N dangling bond (backed by two Si) with added H near the interface of SiO2 on Si3N4, 5.1 Å from interface 1 on the amorphous Si₃N₄ side; r²SCAN (remark: one site in one model; shallow levels aren't counted; a lower structure may be missing); charge state stable throughout the band gap of amorphous Si₃N₄ 0.00 e